{"compound": "SrCaAg2", "space_group": "P4/mmm", "system": "(110) surface, 10.6 Å film", "method": "DFT (r2SCAN)", "theoretical band gap [eV]": 0.0}
{"compound": "C₂CaCoFe", "space_group": "I4̄m2", "system": "Cd_Ca defect, 1/5 substitution", "method": "DFT-PBEsol", "substitution energy [eV]": 3.0}
{"compound": "RhIn2", "space_group": "Fm-3m", "method": "DFT (LDA)", "lowest optical phonon at the zone centre (negative if imaginary) [cm⁻¹]": 148.4}
{"compound": "Al₂As₃B", "system": "(010)-cut slab, ca. 11 Å thick, in the ordered crystal's own setting", "method": "DFT-PBEsol", "ionization potential [eV]": 4.6}
{"compound": "CaHfN₂(112̄0) surface", "space_group": "R3̄m", "system": "11.4 Å thick film", "method": "WC", "ionization potential [eV]": 2.7}
{"compound": "stannite Cu₂HgSnTe₄", "system": "Mn_Hg defect, 1/4 substitution", "method": "r2SCAN+rVV10", "remark": "doubtful: the moment doesn't fit the electron count, so bands are partly filled on this k-mesh", "net spin moment of the cell [μB]": 4.519, "largest spin moment on one atom [μB]": 4.440}
{"compound": "SnSeTe", "space_group": "C2/m", "system": "(100) surface, 17.5 Å film", "method": "DFT-PBEsol", "mean distance to the nearest neighbour [Å]": 2.802, "distance between the film's outermost nuclei [Å]": 14.97, "shortest distance between two atoms [Å]": 2.697}
{"compound": "VRh7", "space_group": "Fm-3m", "system": "neutral Rh vacancy (next to 10 Rh and 2 V), 32-atom cell, Rh-rich", "method": "DFT (r2SCAN)", "remark": "doubtful", "formation energy [eV]": 2.2}
{"compound": "plutonium oxide chloride(100) surface", "space_group": "P4/nmm", "system": "9.8 Å thick film", "method": "DFT-PBEsol", "mean distance to the nearest neighbour [Å]": 2.468, "distance between the film's outermost nuclei [Å]": 7.877, "shortest distance between two atoms [Å]": 2.164}
{"compound": "lead scandium tantalum oxide", "space_group": "Pmm2", "system": "Cl_O defect (site 3 of 5), 16.7% Cl doping", "method": "DFT (r2SCAN)", "net spin moment of the cell [μB]": 0.906, "largest spin moment on one atom [μB]": 0.163}
{"compound": "AsMgRu", "space_group": "Pnma", "system": "Oᵢ× defect, 24-atom supercell, referenced to the pure elements", "method": "r2SCAN+D3(BJ)-ATM", "formation energy [eV]": -1.8}
{"compound": "RhScTi", "space_group": "P4/nmm", "method": "DFT (r2SCAN)", "density of states within about 0.4 eV of the Fermi level [states/eV per atom]": 0.851}
{"compound": "B₆Sb", "space_group": "R3̄m", "method": "WC", "hole mass (harmonic mean over directions) [m_e]": 0.521}
{"compound": "AlPd", "space_group": "Pnma", "method": "DFT (r2SCAN)", "density of states within about 0.4 eV of the Fermi level [states/eV per atom]": 0.385}
{"compound": "CdHg2Zn2Se5", "space_group": "I-4m2", "system": "(100) surface, 6.3 Å film", "method": "HISS", "remark": "doubtful: it includes the strain energy of another functional's geometry", "surface energy [J/m2]": 0.3}
{"compound": "Cu₄Pd₅(101) surface", "space_group": "I4/mmm", "system": "10.1 Å thick film", "method": "hybrid DFT (HSE06)", "remark": "doubtful: it includes the strain energy of another functional's geometry", "surface energy [J/m2]": 1.5}